Simulation summary

1. pyrochlore-type lanthanum zirconium oxide, biaxially strained by -1% in the (001) plane: DFT-HSE06 conduction-band effective mass 0.86 m_0
2. hemusite (Cu6MoS8Sn), shear strain of +5.4% between the [110] and [001] directions: DFT-r2SCAN conduction-band effective mass 0.22 m_0
3. BeO [P42/mnm], +3% biaxial strain in the (100) plane: DFT-r2SCAN conduction-band effective mass 0.55 m_0
4. AlGaS2 [Cm, no. 8]: DFT (LDA) (remark: doubtful) conduction-band effective mass 0.50 m_0
5. Al2N4ScY [I-4m2, no. 119]: DFT-PBEsol (remark: doubtful) conduction-band effective mass 0.35 m_0
6. AgCdGaTe3 [Cm, no. 8], Cm configuration, 57% heteroatomic pairs: DFT-r2SCAN (remark: doubtful: the gap is so narrow that the bands may be inverted) conduction-band effective mass 0.06 m_0
7. Bi3Li4SbSr4 [I4mm, no. 107]: BLYP+D3(BJ) (remark: doubtful) conduction-band effective mass 0.50 m_0
8. Cd2PbS3 [P3m1, no. 156]: DFT-r2SCAN conduction-band effective mass 0.72 m_0
9. AgO2Sc [P63/mmc, no. 194]: mBJ conduction-band effective mass 0.67 m_0
10. ramsdellite-type titanium(IV) oxide, +3% uniaxial deformation along [010]: GFN1-xTB (tight binding) (remark: doubtful) conduction-band effective mass 3.78 m_0; vs experiment: unstrained TiO2 (anatase, I41/amd): electron mass 1 m_e (single crystal)
11. Be2STe3Zn2 [R3m, no. 160]: DFT (LDA) conduction-band effective mass 0.16 m_0
12. Al4GaInP2Sb4 [Cm, no. 8]: DFT-r2SCAN conduction-band effective mass 0.12 m_0
13. C6H4ClNO [P21]: rVV10 (remark: doubtful) conduction-band effective mass 2.60 m_0
14. monoclinic aluminum orthoniobate, -1.6% uniaxial deformation along [010]: AM05 (remark: doubtful) conduction-band effective mass 1.30 m_0
15. GaAl4N5 [I4/m]: mBJ (remark: doubtful) conduction-band effective mass 0.46 m_0
16. PbFBr, sheet: GLLB-SC conduction-band effective mass 0.48 m_0
17. BCuS2 [P21, no. 4], +1.5% uniaxial deformation along [001]: DFT (LDA) (remark: doubtful) conduction-band effective mass 1.79 m_0
18. O8S2Sn [C2/m, no. 12]: DFT-r2SCAN conduction-band effective mass 0.76 m_0
19. B2NP [I-42d, no. 122]: GLLB-SC (remark: doubtful) conduction-band effective mass 0.35 m_0
20. NaRhS2 [P-3m1, no. 164]: DFT (LDA) conduction-band effective mass 0.35 m_0
21. CdGa4As4Se [R3m]: DFT-r2SCAN conduction-band effective mass 0.05 m_0
22. AuBaFSe [P4/nmm, no. 129]: DFT (LDA) conduction-band effective mass 0.20 m_0
23. Na2ReF6 [P-3m1]: DFT-PBEsol conduction-band effective mass 3.02 m_0
24. O6Si3Sn [R3, no. 146]: r²SCAN+rVV10 conduction-band effective mass 1.43 m_0
25. Be2S7Zn5 [R3m, no. 160], (0001) plane strained biaxially by +3%, remaining dimensions unchanged: PBEsol+D4 conduction-band effective mass 0.22 m_0
26. C2H5O3Re [P21/c, no. 14], at a pressure of 1.5 GPa: SG4 (remark: doubtful) conduction-band effective mass 5.39 m_0
27. In3PAs2 [Pm], Pm order with 44% unlike pairs: DFT-r2SCAN conduction-band effective mass 0.03 m_0
28. Ca4GeSnTe6 [C2/m, no. 12]: DFT-PBEsol (remark: doubtful) conduction-band effective mass 0.12 m_0
29. Cl3F [Cmc21, no. 36]: DFT (LDA) conduction-band effective mass 1.65 m_0
30. In2ZrCl6 [P-31m]: vdW-DF-cx (remark: doubtful) conduction-band effective mass 1.90 m_0
31. AgLiO4W [I-4, no. 82]: DFT-PBEsol conduction-band effective mass 0.69 m_0
32. AgC2N2Rb [R-3m, no. 166]: TASK conduction-band effective mass 1.10 m_0